At the r2SCAN+rVV10 level, RuCp2 adsorbed on β-Si3N4(0001) with 6.0 Cl and 6.0 NH per nm² (not dissociated, surface concentration 0.67E14 cm-2) shows a shortest adsorbate-surface Ru(ads)···Cl(surf) contact (non-bonded) of 3.88 angstrom.